First-principles data

With r2SCAN+rVV10 with HSE06 band edges, we obtain for the As_Se defect in trigonal selenium in P3_121 a unpaired electrons (charge 0) of 1 and a unpaired electrons (charge -1) of 0.00.
With DFT-r2SCAN, we obtain for a Ba2ErCu4O8(010) slab in Cmmm (outermost layer Ba, subsurface O) a work function of 2.16 eV.
Calculations on the Zr_Tb defect in Tb3ONSe2 in C2/m (Wyckoff 4i, at 0.39 0 0.06 in direct coordinates) with DFT-HSE06 (remark: further charges may be stable; 4f levels left out) yield a transition level above valence band (+1/0) of 2.88 eV and a transition level below conduction band (+1/0) of 0.06 eV.
With DFT-r2SCAN, we obtain for a neutral Sb vacancy in FeCuSb in P4/nmm (Sb-rich) (remark: ends as Cu on Sb's site beside a vacancy of Cu) a unrelaxed formation energy of 2.27 eV and a change of net moment of 0.5 μB.
Calculations on P migration by the interstitial mechanism in YOF (rhombohedral, charge -1) with RPA+ on r2SCAN's orbitals (remark: this method missed its lab check) yield a migration barrier (in all three dimensions) of 1.20 eV.
As measured, WB (I41/amd) has a cohesive energy of 7.73 eV per atom (tetragonal, atomization energy from thermochemical data at 298 K). Calculations on alpha-tungsten monoboride in I4_1/amd with DFT-r2SCAN yield a states at Fermi level with spin-orbit coupling of 0.29 per eV per atom and a cohesive energy with spin-orbit coupling of 7.25 eV/atom.
With DFT-HSE06, we obtain for a Ba2P2TeO9(001) slab in P-1 (outermost layer Te, subsurface O, from the bulk band edges) an electron affinity of 1.76 eV.
Calculations on a nearest-neighbor Hf_Si–Si_N pair in beta-silicon nitride with DFT-HSE06 (remark: some electrons of Hf_Si–Si_N(-3) may be the host's own; some electrons of Hf_Si(-2) may be the host's own) yield a binding energy (positive if they attract) (Hf_Si(-2) + Si_N(-1) → Hf_Si–Si_N(-3)) of -0.04 eV.
Calculations on the O_N defect in Sr2NbN3 in C2/c (site (0.17, 0.34, 0.37), multiplicity 8, Wyckoff letter f) with DFT-HSE06 yield a transition level above valence band (+1/0) of 2.67 eV, a transition level below conduction band (+1/0) of 0.69 eV, a transition level above valence band (0/-1) of 3.03 eV and a transition level below conduction band (0/-1) of 0.33 eV.
With DFT-r2SCAN, we obtain for a baddeleyite-type niobium oxynitride(100) slab in P2_1/c (outermost layer O, subsurface Nb, from the bulk band edges) an ionization energy of 7.19 eV.
Calculations on the (10-110) surface of Ba2CaB6O12 in R-3c (ending in O over O and O, from the bulk band edges) with DFT-r2SCAN yield an electron affinity of 1.14 eV.
Calculations on the (0001) surface of Hf2VFe3 in R-3m (ending in Hf over V) with DFT-r2SCAN yield a work function of 3.93 eV.